formula  space group  system  functional  remark  result
methylated amorphous SiO2 (a model of SiOCH), with 2.8 Si-CH3 and 1.4 OH per nm²  -  reaction C3H9Si* + NH3 → C3H11NSi + H* at a full inhibitor layer of (dimethylamino)trimethylsilane (bound by SiMe3(NMe2) + H* → SiC3H9* + C2H7N; 0.7 per nm²), 1.45 nm² cell  r2SCAN+rVV10  one patch of a glass that a learned potential made; the slab may have a lower form  Si-N distance at the transition state (a bond that the reaction forms) 1.90 Å; H-O distance at the transition state (a bond that the reaction forms) 1.83 Å; N-H distance at the transition state (a bond that the reaction breaks) 1.03 Å; Si-O distance at the transition state (a bond that the reaction breaks) 2.32 Å; lower bound on the transition state's imaginary frequency 120 cm-1; zero-point correction to the transition-state energy (relative to the separated reactants) 0.13 eV
decomposition of adsorbed Mo(CH3)F4 to adsorbed MoF4 and adsorbed CH3 on the Mo(110) surface  -  -  optB88-vdW//rev-vdW-DF2  this method puts whole depositions too far uphill  reaction energy (each species adsorbed separately) -0.85 eV
gaseous NbI5  -  name: niobium pentaiodide  r2SCAN-D4//ωB97X-D3(BJ)  not checked against measurements; probably a little low, as the bonds to iodine come out too short  vertical electron affinity 2.97 eV; anion vertical detachment energy 3.16 eV
an O vacancy in amorphous In2O3  -  -  HISS  a learned potential made the glass; not checked against measurements; leaves out sites that trap nothing; some of its traps are shallow in r2SCAN, and may ionise in a larger cell  standard deviation over sites of the transition level (+2/0) 0.34 eV; standard deviation over sites of the transition level (+2/0, after any downhill hop at each charge) 0.23 eV; standard deviation over sites of the transition level (+2/0, with both charges kept at one site) 0.33 eV
ZnInGaO4  R3m  point defect Li_Zn, dopant-favourable growth limit, (Δμ_Li, Δμ_Zn) = (-2.91, -2.18) eV with respect to the elements  r2SCAN with HSE06 band edges  not checked against measurements  formation energy with Fermi level at valence band top (charge +2) 1.07 eV; formation energy with Fermi level at valence band top (charge -1) 2.99 eV; formation energy with Fermi level in mid gap 1.48 eV
amorphous 1:1:4 indium-gallium-zinc oxide  -  O atom (bonded to 1 In, 1 Ga and 2 Zn; 3.90 Å from the defect) at an O vacancy holding two H (charge 0; as two H on metals; the missing O was bonded to 2 Ga and 1 Zn; nearest metals Zn at 1.9 Å, Ga at 1.9 Å, Ga at 2.1 Å, Ga at 3.0 Å and Ga at 3.1 Å)  LAK on r2SCAN geometries  such values missed their lab check; a learned potential made the glass; includes a lasting rearrangement of the glass  quadrupole coupling C_Q of ¹⁷O -1.42 MHz
MgAl2O4 spinel  Fd-3m  point defect B_O, chemical potentials referenced to the elemental phases  r2SCAN with HSE06 band edges  an unsure finite-size correction; not checked against measurements  formation energy with Fermi level in mid gap 10.06 eV; most stable charge with Fermi level in mid gap 3 e
bare MgO(100)  -  O atom (bonded to H and C, and to Mg of the surface; donating an H bond to O) of intact adsorbed acetylacetone (enol), coverage 0.71 per nm²  PBEsol ΔSCF on r2SCAN+rVV10 geometries  at best metastable, as a reacted form is lower; less sure, as electrons probably drifted into a level that the hole pulls down  core-level O 1s binding energy (from the vacuum level of the adsorbate-free surface, calibrated to one measured line) 538.56 eV; core-level O 1s binding-energy shift (relative to the substrate's own line) 4.52 eV
the gas-phase dissociative ionization e⁻ + CrO2(OH) → CrO2⁺ + OH + 2 e⁻  -  -  PBE0-D3(BJ)//ωB97X-D3(BJ)  not checked against measurements; the double hybrid and the other functionals disagree  thermochemical threshold energy at 0 K 13.72 eV
Al(CH3)2 adsorbed on Al/Ni-terminated NiAl(110)  -  -  r2SCAN+rVV10//rev-vdW-DF2  the same calculation in rev-vdW-DF2 missed its lab check  formation energy (against Al(s), CH4(g) and H2(g)) 0.18 eV
a shorted capacitor of wurtzite AlN (0001) between W(111) electrodes  -  8 cation planes thick, bcc W strained to fit the film, abrupt single-domain model, planes counted from the interface that the polarization points away from  r2SCAN+rVV10  not checked against measurements  out-of-plane polar cation-anion offset in cation plane 7 0.58 Å; out-of-plane polar cation-anion offset in cation plane 8 0.63 Å
the gas-phase dissociative electron attachment e⁻ + GeMe3(SiCl3) → GeMe3⁻ + SiCl3  -  -  r2SCAN-D4//ωB97X-D3(BJ)  not checked against measurements  thermochemical threshold energy at 0 K 1.99 eV
Si(111) surface with each topmost Si atom bonded to one H atom  -  etch step (*Si)GeHCl2 + HF(g) → *SiH + GeHCl2F(g) (HF breaking the last Ge-Si back bond), 1.15 nm² surface cell  r2SCAN+rVV10  -  Ge-F distance at the transition state (a bond that the reaction forms) 2.01 Å; Si-H distance at the transition state (a bond that the reaction forms) 1.75 Å; F-H distance at the transition state (a bond that the reaction breaks) 1.26 Å; Ge-Si distance at the transition state (a bond that the reaction breaks) 2.75 Å; lower bound on the transition state's imaginary frequency 1060 cm-1
amorphous In-Ga oxide (In:Ga = 1:1)  -  O atom (bonded to 2 In and 1 Ga; to 3 In and 1 Ga without the defect; 3.24 Å from the defect) at an O vacancy (charge 0; the missing O was bonded to 2 In and 1 Ga; nearest metals In at 1.6 Å, In at 1.8 Å, Ga at 2.2 Å, Ga at 3.6 Å and Ga at 3.7 Å)  r2SCAN  not checked against measurements; a learned potential made the glass; with the core hole its sign may differ  initial-state O 1s binding-energy shift (relative to its element's mean in the defect-free film) 0.48 eV; initial-state O 1s binding-energy shift (relative to the same atom without the defect) -0.07 eV
aqueous-phase addition reaction [MoO4]²⁻ + C2H5NO2 → [MoO3(C2H4NO2)(OH)]²⁻  -  ligand, in any protonation state: glycinate  ωB97M-V/SMD//B3LYP-D4 with no outer waters  not checked against measurements, and ωB97M-V/SMD's mean absolute error on binding constants is 8.1 log units  log10 of the equilibrium constant at 25 °C -3.4; standard Gibbs energy of reaction at 25 °C 19.4 kJ/mol
a free-standing (101) film of 8 cation layers cut from polar orthorhombic (Pca21) HfO2  -  polar axis c, with 2 × (O replaced by 2 F) on each face per 36 Å² cell  r2SCAN+rVV10  not checked against measurements; it may have no barrier to the lower form; only metastable  vacuum level at the polarization's positive face minus that at its negative face -1.64 eV; change in ionisation energy from the bare film (from the bulk band edge, mean of both faces) 2.42 eV
polar o-HfO2 with 6.25% of the cations replaced by Sc and 1.56% of the O sites left vacant as compensation  -  (111) film, εxx = εyy = 0%, single SQS cell (Hf30Sc2O63)  LDA  not checked against measurements  mean static permittivity (at fixed strain) 21.0; static permittivity normal to the film (at fixed strain) 20.8; mean optical permittivity 5.12; static permittivity along the long axis a (at fixed strain) 18.8; static permittivity along b (at fixed strain) 22.7; static permittivity along the polar axis c (at fixed strain) 21.5
La7Ir3  P63mc  r2SCAN structure  PBEsol  -  mean Fermi velocity 2.09 ×10⁵ m/s
the aqueous equilibrium [Ru(H2O)6]³⁺ + CH2N5⁻ ⇌ [Ru(CH3N5)(OH)(H2O)4]²⁺ + H2O  -  ligand, in any protonation state: 5-aminotetrazolate  r2SCAN-D4/SMD//B3LYP-D4 with 12 explicit outer waters  the same calculation in ωB97M-V/SMD missed its lab check; the method's mean absolute error on like measurements is 1.9 log units  log10 of the binding constant at 25 °C 14.3
P63mc phase of GaN incorporating 2.7×10²¹ O atoms per cm³ in place of 6.25% of its N atoms  -  neutral dopants arranged periodically, fixed undoped r2SCAN cell, without spin-orbit interaction  LAK on r2SCAN geometries  not checked against measurements  shift on doping of the lowest level into which the conduction band edge splits -0.443 eV; spectral weight of the lowest level into which the conduction band edge splits 90 %; shift on doping of the second-lowest level into which the conduction band edge splits 1.428 eV; spectral weight of the second-lowest level into which the conduction band edge splits 9 %
H2O2* dissociation to 2 OH* on W(110)  -  -  rev-vdW-DF2  this method missed its lab check; no saddle, as the path falls straight to the products; a reactant or product has no intact minimum  energy of the proposed path's top relative to the gas-phase reactant -2.49 eV
the gas-phase dissociative electron attachment e⁻ + WO(NMe2) → WO + NMe2⁻  -  -  r2SCAN-D4//ωB97X-D3(BJ)  not checked against measurements; a ground state's spin is unsure  thermochemical threshold energy at 0 K 3.47 eV
C  Fd-3m  coherent twin boundary on (111), with 10×10²⁰ free holes per cm³  LDA on r2SCAN geometries  not checked against measurements  fault energy 106 mJ/m²
bare α-Al2O3(0001)  -  reaction Al* + 3 CF3COOH(g) → Al vacancy holding 3 H + Al(CF3COO)3(g) at a top Al atom (originally bonded to 3 O), 1.37 nm² cell  HSE06-D3(BJ)//r2SCAN+rVV10  r2SCAN+rVV10 missed its lab check on which materials etch  overall reaction energy per atom removed -1.69 eV